First-principles data

monoclinic HfO2, Tc on Hf's site, charge -2, spin 1/2, about C1 symmetry by DD-PBE0 on HSE06 geometries -> total hafnium spin population 0.00 electrons, total oxygen spin population 0.13 electrons, total technetium spin population 0.88 electrons
otherwise H-capped (2×2) InN(0001) bearing adatoms of nitrogen, reaction SiH3* + H* → SiH4(g) (recombinative desorption) at an adatom and the nearest rest atom (N-SiH3 and In-H), 1.30 nm² slab cell by rev-vdW-DF2//r²SCAN+rVV10 (remark: r2SCAN+rVV10 missed its lab check on barriers; a structure isn't fully relaxed; the reference surface relaxed to a lower form) -> maximum uphill energy along the full pathway through desorption, from any state to any later one 2.85 eV
Mo in Im-3m, cubic, random distribution of Ti on the Mo sublattice, 6.0 defects per 100 lattice sites, static lattice, directionally averaged by LDA + Kubo-Greenwood on PBEsol geometries -> residual resistivity ρ0 4.6 μΩ·cm, specific residual resistivity of the defects ρ0/c 0.77 μΩ cm per % of sites
originally bare a-Al2O3 slab with 7.2 S atoms/nm² substituted on O sites, lateral cell area of 1.11 nm² by r²SCAN+rVV10 (remark: a rebuilt layer, which a real surface needn't reach; from a provisional projection; one patch of a glass that a learned potential made) -> mean pre-modification ICOHP of the unbroken back bonds to O for a lifted surface Al atom that binds 2 added S -5.89 eV, mean ICOHP of unbroken Al–O backbonds after surface modification (lifted surface Al bound to 2 added S) -5.05 eV
WC (tungsten carbide) in P-6m2, hexagonal, Rh(i) defect by optB86b-vdW on r²SCAN geometries (remark: not checked against measurements) -> solution energy of Rh relative to bulk Rh 10.54 eV
alpha-cristobalite SiO2 (101) surface carrying 4.9 × 10¹⁴ single silanols/cm², band of the O-H stretch of OH bonded to Hf (the 3rd highest in wavenumber of 3 such; one mode per cell) at the reacting site before the step Hf-O-H* + TiCl4 → Hf-O-TiCl3* + HCl (earlier: HfCl4 binds at O-H and loses Cl as HCl, then H2O replaces the grafted group's Cl with OH, releasing HCl (three times)), lateral cell size 1.6 nm² by r²SCAN+rVV10 (remark: not checked against measurements) -> infrared band strength per cell for out-of-plane polarisation 20 km/mol
Si(111) surface with each topmost Si atom bonded to one Br atom, etch step (*Si)3SiBr + HCl(g) → (*Si)2SiBrCl + *SiH (HCl breaking the Si-Si back bond), periodic slab with a lateral area of 1.15 nm² by transition-state theory on HSE06-D3(BJ)//r²SCAN+rVV10 (remark: r2SCAN+rVV10 missed its lab check on barriers) -> log₁₀ of the barrier-crossing rate (s⁻¹ per free site) from the gas phase at 25 °C and 1 Torr -56.9, log₁₀ of the barrier-crossing rate (s⁻¹ per free site) from the gas phase at 250 °C and 1 Torr -31.6, log₁₀ of the barrier-crossing rate (s⁻¹ per free site) from the gas phase at 600 °C and 1 Torr -18.0, decadic logarithm of the barrier-crossing rate constant in s⁻¹ from the adsorbed state at 25 °C -51.2, decadic logarithm of the barrier-crossing rate constant in s⁻¹ from the adsorbed state at 250 °C -24.9
solid AlBi(tBu)3(Et)3, molecular crystal, space group P21/c, Z = 4 in the primitive cell by rev-vdW-DF2 -> D_calc 1.506 g/cm^3, unit-cell length along the unique axis 9.638 angstrom